First-principles data

Task: estimate the r2SCAN with HSE06's shift result for non-crystalline Sb-Te-Ge (37 at.% Te and 25 at.% Ge, balance Sb) (remark: a learned potential made the glass).
Answer: refractive index (1550 nm) 5.304

Task: estimate the r2SCAN with HSE06's shift result for non-crystalline Se-Te-Ge (38 at.% Te and 14 at.% Ge, balance Se) (remark: a learned potential made the glass; this method failed a lab check: Tauc gap, between like materials).
Answer: computed optical gap E_opt from Tauc extrapolation 0.999 eV

Task: estimate the r2SCAN result for non-crystalline SiYAlON (25.4 at.% Si, 7.5 at.% Y, 4.5 at.% Al, 50.1 at.% O and 12.5 at.% N) (remark: a learned potential made the glass).
Answer: DC dielectric constant 8.65

Q: What does r2SCAN give for non-crystalline Si₀.₄C₀.₃N₀.₃:H (50 at.% H, density 1.831 g/cm³) (remark: a learned potential made the glass)?
A: The DC dielectric constant is 4.85.

Q: What does r2SCAN with HSE06's shift give for amorphous B58Ge18Si18Zn6 oxide (remark: a learned potential made the glass)?
A: The computed optical gap E_opt from Tauc extrapolation is 6.12 eV and the refractive index (633 nm) is 1.509.

Q: What does r2SCAN give for amorphous Fe71Co15B14 (remark: a learned potential made the glass)?
A: The density is 7.598 g/cc, the ⟨CN⟩ is 12.3, the average distance between bonded atoms is 2.495 angstrom and the formation energy per atom (E_form) is 0.0489 eV per atom.

Q: What does r2SCAN give for amorphous Si51Y30Al19 oxynitride with 40% N (remark: a learned potential made the glass)?
A: The DC dielectric constant is 11.6.

Q: What does r2SCAN with HSE06's shift give for non-crystalline hafnium aluminum oxide (Al/(Hf+Al) = 0.35) (remark: a learned potential made the glass)?
A: The computed optical gap E_opt from Tauc extrapolation is 5.71 eV and the refractive index (633 nm) is 1.970.

Q: What does r2SCAN+rVV10 give for non-crystalline SiZrON (32.3 at.% Si, 6.2 at.% Zr, 30.8 at.% O and 30.8 at.% N) (remark: a learned potential made the glass)?
A: The density is 3.261 g/cc, the elastic modulus is 155 GPa, the average cation coordination is 4.28, the average distance between bonded atoms is 1.788 angstrom and the formation energy per atom (E_form) is -2.02 eV per atom.

Q: What does r2SCAN give for a-Ni-B-W (33 at.% B and 17 at.% W, balance Ni) (remark: a learned potential made the glass)?
A: The density is 10.77 g/cc, the ⟨CN⟩ is 11.6, the average distance between bonded atoms is 2.396 angstrom and the formation energy per atom (E_form) is -0.0821 eV per atom.

Q: What does r2SCAN+rVV10 give for non-crystalline S-Te-Ge-Sn (38 at.% Te, 12 at.% Ge and 5 at.% Sn, balance S) (remark: a learned potential made the glass)?
A: The density is 4.203 g/cc, the elastic modulus is 18.2 GPa, the ⟨CN⟩ is 2.44, the average distance between bonded atoms is 2.454 angstrom and the formation energy per atom (E_form) is -0.0892 eV per atom.

Task: estimate the r2SCAN with HSE06's shift result for non-crystalline aluminum titanium zirconium oxide (Ti/(Al+Ti+Zr) = 0.18, Zr/(Al+Ti+Zr) = 0.12) (remark: a learned potential made the glass).
Answer: computed optical gap E_opt from Tauc extrapolation 4.50 eV and refractive index (633 nm) 1.895

Task: estimate the r2SCAN+rVV10 result for amorphous In69Zn22Sn9 oxide (remark: a learned potential made the glass).
Answer: density 6.628 g/cc, elastic modulus 99.3 GPa, average cation coordination 5.36, average distance between bonded atoms 2.123 angstrom and formation energy per atom (E_form) -1.72 eV per atom

Q: What does r2SCAN+rVV10 give for non-crystalline SiBON (32.9 at.% Si, 8.8 at.% B, 16.9 at.% O and 41.4 at.% N) (remark: a learned potential made the glass)?
A: The density is 2.764 g/cc, the elastic modulus is 193 GPa, the average cation coordination is 3.81, the average distance between bonded atoms is 1.669 angstrom and the formation energy per atom (E_form) is -1.50 eV per atom.

Task: estimate the r2SCAN result for a-Ti-Ca-Mo-W (17 at.% Ca, 8 at.% Mo and 6 at.% W, balance Ti) (remark: a learned potential made the glass).
Answer: density 4.686 g/cc, ⟨CN⟩ 12.0, average distance between bonded atoms 3.035 angstrom and formation energy per atom (E_form) 0.254 eV per atom

Task: estimate the r2SCAN with HSE06's shift result for non-crystalline S-Te-Ge-Ag (26 at.% Te, 23 at.% Ge and 21 at.% Ag, balance S) (remark: a learned potential made the glass).
Answer: refractive index (1550 nm) 3.594

Q: What does r2SCAN with HSE06's shift give for non-crystalline titanium lanthanum oxide (La/(Ti+La) = 0.45) (remark: a learned potential made the glass)?
A: The computed optical gap E_opt from Tauc extrapolation is 4.45 eV and the refractive index (633 nm) is 2.187.

Task: estimate the r2SCAN with HSE06's shift result for non-crystalline lanthanum hafnium lead oxide (Hf/(La+Hf+Pb) = 0.45, Pb/(La+Hf+Pb) = 0.05) (remark: a learned potential made the glass).
Answer: computed optical gap E_opt from Tauc extrapolation 4.60 eV and refractive index (633 nm) 2.091

Q: What does r2SCAN+rVV10 give for non-crystalline hafnium lutetium aluminum oxide (Lu/(Hf+Lu+Al) = 0.22, Al/(Hf+Lu+Al) = 0.1) (remark: a learned potential made the glass)?
A: The density is 9.241 g/cc, the elastic modulus is 148 GPa, the average cation coordination is 6.31, the average distance between bonded atoms is 2.122 angstrom and the formation energy per atom (E_form) is -3.72 eV per atom.

Q: What does r2SCAN+rVV10 give for non-crystalline Ge-Se-As-Sb (30 at.% Se, 20 at.% As and 6 at.% Sb, balance Ge) (remark: a learned potential made the glass)?
A: The density is 4.983 g/cc, the elastic modulus is 39.6 GPa, the ⟨CN⟩ is 3.15, the average distance between bonded atoms is 2.494 angstrom and the formation energy per atom (E_form) is -0.0160 eV per atom.

Q: What does r2SCAN with HSE06's shift give for non-crystalline silicon magnesium zirconium oxide (Mg/(Si+Mg+Zr) = 0.27, Zr/(Si+Mg+Zr) = 0.15) (remark: a learned potential made the glass)?
A: The computed optical gap E_opt from Tauc extrapolation is 6.13 eV and the refractive index (633 nm) is 1.647.

Task: estimate the r2SCAN+rVV10 result for amorphous Ge23In11Te39Se27 (remark: a learned potential made the glass).
Answer: density 5.233 g/cc, elastic modulus 23.2 GPa, ⟨CN⟩ 2.88, average distance between bonded atoms 2.636 angstrom and formation energy per atom (E_form) -0.148 eV per atom

Task: estimate the r2SCAN result for non-crystalline Sb-S-Te (40 at.% S and 19 at.% Te, balance Sb) (remark: a learned potential made the glass).
Answer: DC dielectric constant 33.6

Q: What does r2SCAN+rVV10 give for amorphous H44C29Si17O10 at 2.284 g/cm³ (remark: a learned potential made the glass)?
A: The elastic modulus is 127 GPa, the average distance between bonded atoms is 1.746 angstrom, the formation energy per atom (E_form) is -0.423 eV per atom and the pressure (p) is 9.8 GPa.

Task: estimate the r2SCAN with HSE06's shift result for non-crystalline silicon tantalum hafnium zirconium oxide (Ta/(Si+Ta+Hf+Zr) = 0.24, Hf/(Si+Ta+Hf+Zr) = 0.21, Zr/(Si+Ta+Hf+Zr) = 0.05) (remark: a learned potential made the glass).
Answer: computed optical gap E_opt from Tauc extrapolation 5.35 eV and refractive index (633 nm) 1.750

Q: What does r2SCAN+rVV10 give for amorphous La52Ti40Ge8 oxide (remark: a learned potential made the glass)?
A: The density is 5.351 g/cc, the elastic modulus is 93.7 GPa, the average cation coordination is 6.26, the average distance between bonded atoms is 2.272 angstrom and the formation energy per atom (E_form) is -3.48 eV per atom.

Q: What does r2SCAN with HSE06's shift give for amorphous Sb36Ge24S40 (remark: a learned potential made the glass)?
A: The refractive index (1550 nm) is 3.884.

Q: What does r2SCAN+rVV10 give for amorphous Hf64Lu30Ti6 oxide (remark: a learned potential made the glass)?
A: The density is 9.104 g/cc, the elastic modulus is 139 GPa, the average cation coordination is 6.29, the average distance between bonded atoms is 2.136 angstrom and the formation energy per atom (E_form) is -3.72 eV per atom.

Task: estimate the r2SCAN result for non-crystalline tantalum zirconium titanium oxide (Ta₀.₈₂Zr₀.₁₂Ti₀.₀₆O₂.₄₁) (remark: a learned potential made the glass).
Answer: DC dielectric constant 17.7

Q: What does r2SCAN with HSE06's shift give for amorphous Al70Si30 oxynitride with 45% N (remark: a learned potential made the glass)?
A: The computed optical gap E_opt from Tauc extrapolation is 4.68 eV and the refractive index (633 nm) is 1.846.

Task: estimate the r2SCAN result for non-crystalline HfAlSiON (22.4 at.% Hf, 9.6 at.% Al, 8 at.% Si, 30 at.% O and 30 at.% N) (remark: a learned potential made the glass).
Answer: DC dielectric constant 16.5

Q: What does r2SCAN+rVV10 give for non-crystalline SiCN (atomic ratio Si:C:N = 5:89:6, density 2.926 g/cm³) (remark: a learned potential made the glass)?
A: The elastic modulus is 510 GPa, the ⟨CN⟩ is 3.50, the average distance between bonded atoms is 1.540 angstrom, the formation energy per atom (E_form) is 0.523 eV per atom and the pressure (p) is 6.1 GPa.